DFT results

Task: estimate the BEEF-vdW result for a neutral Zr monovacancy (V_Zr) (site 1 of 2) in OPb₂Zr₆ (P4/mnc) (36-atom simulation cell).
Answer: mean density of states in a window of roughly ±0.4 eV centred on EF 0.813 states/eV per atom